DFT results

Ti diffusion along the coincidence interface of Ir(111) with Si-terminated 3C-SiC(111), matched at 4:3 surface cells, rotated by 30°, SiC strained by 1.9% and 1.9%
functional: PBEsol
remark: the same calculation in r2SCAN missed its lab check; an idealized interface
energy barrier for migration along [1̄01] of the pair formed by Ti on an Ir site and an Ir vacancy: 3.03 eV
energy barrier for migration along [12̄1] of the pair formed by Ti on an Ir site and an Ir vacancy: 3.03 eV